DFT results

With Stillinger-Weber (force field), we obtain for Cd2Hg8Se3S5Te2 in C2 a transverse speed of sound in a polycrystal of 1.675 km/s and an elastic Debye temperature of 185.4 K. Calculations on monoclinic Y3ScAl2N6 in C2/m, monoclinic with HSE yield a density of 5.082 g/cm³, a mean distance to the nearest neighbour of 2.151 Å, a lattice constant a of 16.66 Å, a lattice constant b of 3.197 Å, a lattice constant c of 5.791 Å and a β of the conventional cell of 107.7 °. With GGA-PBEsol, we obtain for a Pb(Al) center in sodalite-type Cd4Al6O12Te (1-in-12 replacement) (remark: doubtful: the moment doesn't fit the electron count, so bands are partly filled on this k-mesh) a net spin moment of the cell of 0.750 μB and a largest spin moment on one atom of 0.104 μB. Calculations on SrCuMnSe3 in Cmcm with GGA-PBEsol yield a bulk modulus of 58 GPa. With TM, we obtain for a neutral Pt-on-Ca antisite in Ca2Pt3Cu in R-3m (24-atom cell) a density of states within about 0.4 eV of the Fermi level of 0.467 states/eV per atom. Calculations on a Ge(Si)^0 center in tetragonal SnGeSi2O8 in P-4, tetragonal (24 atoms per supercell) with HSE yield a theoretical widest gap near the Fermi level of 5.522 eV and a theoretical gap between filled and empty levels of 5.522 eV. Calculations on a film with its surfaces parallel to the (11-20) planes of palladium monoselenide (about 11 Å thick, with tellurium in place of the outermost selenium) with mBEEF yield a work function of 4.98 eV. With r²SCAN, we obtain for monoclinic ordered La2Te2.75S0.25 in C2, monoclinic a hole mass (harmonic mean over directions) of 0.684 m_e and an energy of mixing from La2Te3 and La2S3 in the Fddd structure of 10.08 meV/atom. Calculations on tetragonal K5PtAuO2 in P4/mmm, tetragonal with HSE yield a theoretical widest gap near the Fermi level of 1.181 eV and a theoretical gap between filled and empty levels of 0.744 eV. With HSE, we obtain for MnCoFePt5Pd2Ni2 in Pm a theoretical band gap of 0.00 eV. With r²SCAN, we obtain for V4Mo3Co in P4/mmm a density of states within about 0.4 eV of the Fermi level of 0.780 states/eV per atom, a spin polarisation near the Fermi level of 20.54 % and a largest spin moment on one atom of 1.445 μB. With HSE, we obtain for S substituting for P in Al5P4Sb in I-4 (1 in 16) a theoretical widest gap near the Fermi level of 1.965 eV and a theoretical gap between filled and empty levels of 0.000 eV. With r²SCAN, we obtain for the (001) surface of HfW2TiO8 in Immm (10.3 Å film) a mean distance to the nearest neighbour of 1.963 Å, a distance between the film's outermost nuclei of 10.01 Å and a shortest distance between two atoms of 1.857 Å. With PET-OMAD-S (machine-learned potential), we obtain for ScRhCu2 in I4/mmm (remark: without LO-TO splitting) a highest zone-center phonon of 261 cm-1. Calculations on a V(In)^0 center (site 1 of 3) in orthorhombic In5Al in Cmmm, orthorhombic (36 atoms per supercell) with GGA-PBEsol yield a density of states within about 0.4 eV of the Fermi level of 0.469 states/eV per atom. Calculations on a Ga(In)^0 center (site 2 of 2) in rhombohedral ordered In0.5Ga0.5Sb in R3m, rhombohedral (32 atoms per supercell) with BEEF-vdW yield a density of states within about 0.4 eV of the Fermi level of 0.071 states/eV per atom. Calculations on a Mo(Cr)^0 center in rhombohedral Mo2CrMn3 in R-3m, rhombohedral (24 atoms per supercell) with r²SCAN yield a density of states within about 0.4 eV of the Fermi level of 1.226 states/eV per atom. Calculations on Cd substituting for Mn in KMnF3 in Pnma (1 in 8) with GGA-PBEsol (remark: not the ground state) yield a net spin moment of the cell of 35 μB and a largest spin moment on one atom of 4.352 μB. With revTPSS, we obtain for orthorhombic Ba4ZnCuH12 in Cmmm, orthorhombic a density of states within about 0.4 eV of the Fermi level of 0.134 states/eV per atom. Calculations on a Tl(Bi)^0 center (site 2 of 3) in orthorhombic Cs4TlBi3 in Pmm2, orthorhombic (32 atoms per supercell, pure elements as reference) with GGA-PBEsol yield a formation energy of 1.08 eV. With r²SCAN, we obtain for rhombohedral Nb7Rh6(10-11) surface in R-3m, rhombohedral (8.9 Å thick) a density of states within about 0.2 eV of the Fermi level of 1.114 states/eV per atom. With AM05, we obtain for triclinic BaCuP2O7 in P-1, triclinic a largest spin moment on one atom of 0.000 μB. With GGA-PBEsol, we obtain for orthorhombic Sr2Pd(001) surface in Pnma, orthorhombic (14.5 Å thick) a work function of 2.52 eV. Calculations on a Bi(Se) center in orthorhombic Hf2N2Se in Immm, orthorhombic (1-in-5 replacement) with r²SCAN yield a net spin moment of the cell of 1 μB and a largest spin moment on one atom of 0.359 μB. With GGA-PBEsol, we obtain for a F(O) center (site 3 of 4) in orthorhombic strontium tetraborate in Pmn21, orthorhombic (1-in-28 replacement) (remark: doubtful: the cell isn't fully relaxed) a substitution energy of 3.99 eV. With r²SCAN+SOC, we obtain for a Sc(i)^0 center in tetragonal ScAsTe in P4/nmm, tetragonal (24 atoms per supercell, pure elements as reference) (remark: doubtful: it includes the strain energy of another functional's geometry) a formation energy of -0.09 eV. With r²SCANh, we obtain for orthorhombic B3AlNAs3 in Amm2, orthorhombic a volume of 13.1 Å³/atom. Calculations on a two-dimensional (2D) nanosheet of 1T-hafnium disulphide (2L) with rev-vdW-DF2 yield an electron affinity of 5.36 eV. With LDA, we obtain for trigonal Pb5SnS3Se3 in P3m1, trigonal (remark: doubtful: it includes the strain energy of another functional's geometry) a formation energy of -0.51 eV/atom. Calculations on the (11-20) surface of MnPdS2 in R-3m (9.3 Å film) with GGA-PBEsol yield a surface energy of 0.67 J/m2. Calculations on monoclinic InGaBP3 in Cm, monoclinic with GGA-PBEsol yield a hole mass (harmonic mean over directions) of 0.226 m_e, a shear modulus (Hill average) of 57.36 GPa, a Young's modulus (Hill average) of 143.1 GPa, a Poisson's ratio (Hill average) of 0.247 and a Vickers hardness (empirical estimate) of 8.661 GPa. With WC, we obtain for hexagonal Pt3In(0001) surface in P63/mmc, hexagonal (11.5 Å thick) a density of states within about 0.2 eV of the Fermi level of 0.927 states/eV per atom.